## Ba3FeUS6 (R-3c)
r²SCAN+rVV10 results
distance between the nearest iron and sulfur atoms: 2.54 Å
distance between the nearest uranium and sulfur atoms: 2.71 Å
distance between the nearest barium and sulfur atoms: 3.15 Å

## CrS₆Sc₃ (No. 148)
r²SCAN and HSE06 results
electronic contribution to the dielectric constant: 7.31
phonon contribution to the static permittivity: 9.63
index of refraction: 2.70
birefringence Δn: 0.014
reflectivity below the band gap: 0.212
electronic dipole polarizability: 32.7 Å³ per formula unit